Hg4SeS3 (Pm), compare: mixture by LDA against the same mixture → E(compound) − E(competing-phase mixture) in DFT-LDA 47 meV atom⁻¹
VCo5Pt2 intermetallic (Amm2), compare: mixture by LDA against the same mixture → E(compound) − E(competing-phase mixture) in DFT-LDA 16 meV atom⁻¹
HfOsAs (P-62m), compare: mixture by LDA against the same mixture → E(compound) − E(competing-phase mixture) in DFT-LDA 117 meV atom⁻¹
NiMnAl2O6 (nickel manganese aluminum oxide) (R3), compare: mixture by LDA against the same mixture → E(compound) − E(competing-phase mixture) in DFT-LDA 53 meV atom⁻¹
half-Heusler BiNiY, compare: mixture by LDA against the same mixture → E(compound) − E(competing-phase mixture) in DFT-LDA -103 meV atom⁻¹
Na3Li4Cu2Cl11 (P-1), compare: mixture by LDA against the same mixture → E(compound) − E(competing-phase mixture) in DFT-LDA 49 meV atom⁻¹
Ba6Dy3GaO12 (barium dysprosium gallium oxide) (P2/c), compare: mixture by LDA against the same mixture → E(compound) − E(competing-phase mixture) in DFT-LDA 24 meV atom⁻¹
SmMnB2 (samarium manganese boride) (Pnma), compare: mixture by LDA against the same mixture → E(compound) − E(competing-phase mixture) in DFT-LDA 106 meV atom⁻¹
Hf9S (P-6m2), compare: mixture by LDA against the same mixture → E(compound) − E(competing-phase mixture) in DFT-LDA 26 meV atom⁻¹
Au4BrCl3 (Pmm2), compare: mixture by LDA against the same mixture → E(compound) − E(competing-phase mixture) in DFT-LDA 10 meV atom⁻¹
ZrTa2ReOs2 intermetallic (P4/mmm), compare: mixture by LDA against the same mixture → E(compound) − E(competing-phase mixture) in DFT-LDA 24 meV atom⁻¹
Pb2HfTiO6 (lead hafnium titanium oxide) (R3m), compare: mixture by LDA against the same mixture → E(compound) − E(competing-phase mixture) in DFT-LDA 7 meV atom⁻¹
Zn2Si2BN5 (P21), compare: mixture by LDA against the same mixture → E(compound) − E(competing-phase mixture) in DFT-LDA 109 meV atom⁻¹
Dy3TiBi5 intermetallic (P63/mcm), compare: mixture by LDA against the same mixture → E(compound) − E(competing-phase mixture) in DFT-LDA 17 meV atom⁻¹
Re2Hg3O8S2 (R-3m), compare: mixture by LDA against the same mixture → E(compound) − E(competing-phase mixture) in DFT-LDA 119 meV atom⁻¹
K3Na2Lu7O13 (Pmn21), compare: mixture by LDA against the same mixture → E(compound) − E(competing-phase mixture) in DFT-LDA 34 meV atom⁻¹
NbK4Sb3O12 (R-3m), compare: mixture by LDA against the same mixture → E(compound) − E(competing-phase mixture) in DFT-LDA 21 meV atom⁻¹
LiBaF3 (Pm-3m), compare: mixture by LDA against the same mixture → E(compound) − E(competing-phase mixture) in DFT-LDA -26 meV atom⁻¹
InAlN2 (indium aluminum nitride) (I-42d), compare: mixture by LDA against the same mixture → E(compound) − E(competing-phase mixture) in DFT-LDA 27 meV atom⁻¹
K2PtP2 (Cmcm), compare: mixture by LDA against the same mixture → E(compound) − E(competing-phase mixture) in DFT-LDA 46 meV atom⁻¹
Li2BiFe3O8 (lithium bismuth iron oxide) (P4332), compare: mixture by LDA against the same mixture → E(compound) − E(competing-phase mixture) in DFT-LDA -88 meV atom⁻¹
In2Na2GeS6 (I-42d), compare: mixture by LDA against the same mixture → E(compound) − E(competing-phase mixture) in DFT-LDA 50 meV atom⁻¹
Mg3CdS4 (magnesium cadmium sulfide) (Pmn21), compare: mixture by LDA against the same mixture → E(compound) − E(competing-phase mixture) in DFT-LDA 59 meV atom⁻¹
Au6SeS3 (P1), compare: mixture by LDA against the same mixture → E(compound) − E(competing-phase mixture) in DFT-LDA 32 meV atom⁻¹